{"formula": "orthorhombic palladium monogermanide(010) surface", "case": "7.1 Å film", "xc": "r²SCAN+rVV10", "density of states within about 0.4 eV of the Fermi level [states/eV per atom]": 0.403}
{"formula": "ordered CdSe0.75S0.25", "sg": "#221", "case": "Cd-site In (next to 6 Se), 25% In", "xc": "LDA (VWN)", "density of states within about 0.4 eV of the Fermi level [states/eV per atom]": 0.134}
{"formula": "C15 ZrV2", "case": "Zr-site Hf, 1 in 8", "xc": "r²SCAN", "density of states within about 0.4 eV of the Fermi level [states/eV per atom]": 1.961}
{"formula": "rock-salt zirconium carbide", "sg": "#225", "xc": "PBEsol", "density of states within about 0.4 eV of the Fermi level [states/eV per atom]": 0.163, "Drude plasma energy (mean over directions) [eV]": 3.207, "resistivity times mean free path, ρλ (mean over directions) [10⁻¹⁶ Ω m²]": 30.60}
{"formula": "PtZn2", "sg": "#225", "case": "neutral B at an interstitial site, 24-atom cell", "xc": "r²SCAN", "density of states within about 0.4 eV of the Fermi level [states/eV per atom]": 0.305}
{"formula": "LaPd2As2", "sg": "#139", "case": "Pd-site Au, 1 in 10", "xc": "AM05", "density of states within about 0.4 eV of the Fermi level [states/eV per atom]": 0.370}
{"formula": "PdPtTe2", "sg": "#47", "case": "Pd-site Ag, 25% Ag", "xc": "PBEsol", "density of states within about 0.4 eV of the Fermi level [states/eV per atom]": 0.269}
{"formula": "Ba3Sr3GaBiO2", "sg": "#115", "case": "neutral Ba vacancy (14-fold site), 30-atom cell", "xc": "PBE", "density of states within about 0.4 eV of the Fermi level [states/eV per atom]": 0.327}
{"formula": "TiTaNb4N6", "sg": "#156", "xc": "PBE", "density of states within about 0.4 eV of the Fermi level [states/eV per atom]": 0.288}
{"formula": "WIrO4", "sg": "#109", "case": "neutral Ir antisite on the W site, 24-atom cell", "xc": "PBEsol", "density of states within about 0.4 eV of the Fermi level [states/eV per atom]": 0.392}
{"formula": "LaCoO3 (lanthanum cobaltite)", "sg": "#167", "xc": "r²SCAN", "density of states within about 0.4 eV of the Fermi level [states/eV per atom]": 0.107}
{"formula": "PtCuAl3", "sg": "#164", "case": "Al-site Pb (next to 6 Al, 1 Cu and 4 Pt), 1 in 18", "xc": "PBEsol", "density of states within about 0.4 eV of the Fermi level [states/eV per atom]": 0.231}
{"formula": "Hf4AuAgAl6", "sg": "#12", "case": "neutral Al vacancy (next to 4 Al and 2 Au), 36-atom cell", "xc": "PBEsol", "density of states within about 0.4 eV of the Fermi level [states/eV per atom]": 0.743}
{"formula": "SnWS2TeSe", "sg": "P3m1", "case": "neutral Te-on-Sn antisite, 24-atom cell", "xc": "rVV10", "density of states within about 0.4 eV of the Fermi level [states/eV per atom]": 0.197}
{"formula": "CoPt3Ge2Si2", "sg": "#6", "case": "neutral Pt antisite on the Co site, 32-atom cell", "xc": "PBE", "density of states within about 0.4 eV of the Fermi level [states/eV per atom]": 0.267}
{"formula": "Nb5Se4", "sg": "#87", "case": "neutral Nb self-interstitial, 27-atom cell", "xc": "PBE", "density of states within about 0.4 eV of the Fermi level [states/eV per atom]": 0.558}
{"formula": "RuB2 (ruthenium diboride)", "sg": "#59", "case": "Ru-site Ni, 1 in 8", "xc": "r²SCAN", "density of states within about 0.4 eV of the Fermi level [states/eV per atom]": 0.280}
{"formula": "Pd3Cu3In2", "sg": "#25", "xc": "PBEsol", "density of states within about 0.4 eV of the Fermi level [states/eV per atom]": 0.324}
{"formula": "Ta6C2N", "sg": "#149", "case": "neutral C vacancy (site 1 of 2), 27-atom cell", "xc": "SCAN", "density of states within about 0.4 eV of the Fermi level [states/eV per atom]": 0.411}
{"formula": "NaCl-type scandium arsenide", "case": "neutral Sc vacancy, 32-atom cell", "xc": "PBEsol", "density of states within about 0.4 eV of the Fermi level [states/eV per atom]": 0.255}
{"formula": "ordered Si1.5Ge0.5C", "sg": "#4", "case": "neutral Ge vacancy, 24-atom cell", "xc": "PBEsol", "density of states within about 0.4 eV of the Fermi level [states/eV per atom]": 0.152}
{"formula": "TiAlO3", "sg": "#148", "xc": "r²SCAN", "density of states within about 0.4 eV of the Fermi level [states/eV per atom]": 0.301, "spin polarisation near the Fermi level [%]": 99.23, "largest spin moment on one atom [μB]": 0.673}
{"formula": "WMo5", "sg": "#123", "case": "neutral Mo vacancy (site 2 of 3), 24-atom cell", "xc": "PBEsol", "density of states within about 0.4 eV of the Fermi level [states/eV per atom]": 0.687}
{"formula": "half-Heusler MgCuSb", "case": "Cu-site Cd, 1 in 8", "xc": "LAK", "density of states within about 0.4 eV of the Fermi level [states/eV per atom]": 0.133}
{"formula": "ordered Sn0.25Ge0.625Si0.125", "sg": "#160", "case": "neutral Ge antisite on the Sn site (next to 1 Ge and 3 Sn), 32-atom cell", "xc": "SCAN", "density of states within about 0.4 eV of the Fermi level [states/eV per atom]": 0.111}
{"formula": "TiSnS4", "sg": "P2/m", "case": "neutral Sn vacancy, 24-atom cell", "xc": "PBE+D3(BJ)", "remark": "doubtful: the cell, or its vacuum, may be too small for this result", "density of states within about 0.4 eV of the Fermi level [states/eV per atom]": 0.193}
{"formula": "HfTiSi2", "sg": "Pmn21", "case": "neutral Ti vacancy, 32-atom cell", "xc": "PBEsol", "density of states within about 0.4 eV of the Fermi level [states/eV per atom]": 0.413}
{"formula": "Na6ZnGa2", "sg": "#12", "xc": "AM05", "density of states within about 0.4 eV of the Fermi level [states/eV per atom]": 0.419}
{"formula": "NbMoSe4", "sg": "#51", "case": "Nb-site Fe, 25% Fe", "xc": "r²SCAN", "density of states within about 0.4 eV of the Fermi level [states/eV per atom]": 0.388, "spin polarisation near the Fermi level [%]": 32.84, "net spin moment of the cell [μB]": 0.166, "largest spin moment on one atom [μB]": 2.611}
{"formula": "MnPt2Ni9", "sg": "#10", "case": "neutral Pt vacancy, 24-atom cell", "xc": "PBEsol", "density of states within about 0.4 eV of the Fermi level [states/eV per atom]": 1.374, "spin polarisation near the Fermi level [%]": -38.73, "net spin moment of the cell [μB]": 18.9, "largest spin moment on one atom [μB]": 3.149}
{"formula": "NbSSe", "sg": "#6", "xc": "GFN1-xTB (tight binding)", "density of states within about 0.4 eV of the Fermi level [states/eV per atom]": 0.983}
{"formula": "ZrPt2Se3Te3", "sg": "Cm", "xc": "vdW-DF2", "density of states within about 0.4 eV of the Fermi level [states/eV per atom]": 0.259}